Computed values

r2SCAN run on V5S8 (pentavanadium octasulfide) (C2/m), vanadium-site Ag (site 3 of 3), 1 in 10 (remark: doubtful: the cells may be in different spin or electronic states, so their differences needn't come from the stated change) finished: N(E) within ~0.4 eV of EF = 0.410 states/eV per atom
rev-vdW-DF2 run on Ti3VSi8 (C2), Bi substituting for Si (site 5 of 6), 1 in 24 finished: N(E) within ~0.4 eV of EF = 0.454 states/eV per atom
LDA run on Ni3Cu (P4/mmm) finished: N(E) within ~0.4 eV of EF = 1.347 states/eV per atom, near-EF spin polarization = -50.08 %, maximum local spin moment = 0.566 Bohr magnetons
r2SCAN+SOC run on Sc3SiTe2 (C2/m) finished: N(E) within ~0.4 eV of EF = 0.407 states/eV per atom
LDA run on Ru5Co2 (R-3m) finished: N(E) within ~0.4 eV of EF = 1.235 states/eV per atom, near-EF spin polarization = -13.87 %, maximum local spin moment = 1.414 Bohr magnetons
HSE06 run on Ti6Ir7Al16 (Fm-3m), neutral Al-on-Ti antisite defect, 29-atom cell finished: N(E) within ~0.4 eV of EF = 0.369 states/eV per atom
v2-sregTM run on Al8C3N4 (R-3m), Sb substituting for Al (next to 3 C), 1 in 24 finished: N(E) within ~0.4 eV of EF = 0.110 states/eV per atom
r2SCAN run on LaIr2PdAl4 (R-3m), Al-site Ni (13-fold site), 1 in 16 finished: N(E) within ~0.4 eV of EF = 0.415 states/eV per atom
r2SCAN+SOC run on Pd5Ge (C2/m) finished: N(E) within ~0.4 eV of EF = 0.640 states/eV per atom
PBEsol run on CaIr2Sn2 (P4/nmm), neutral Ir-on-Sn antisite defect (4-fold site), 30-atom cell finished: N(E) within ~0.4 eV of EF = 0.529 states/eV per atom
PBEsol run on K2NbSnO6 (Fm-3m), Bi substituting for Nb, 1 in 4 finished: N(E) within ~0.4 eV of EF = 0.499 states/eV per atom
WC run on Ag7InSn2 (C2/m) finished: N(E) within ~0.4 eV of EF = 0.306 states/eV per atom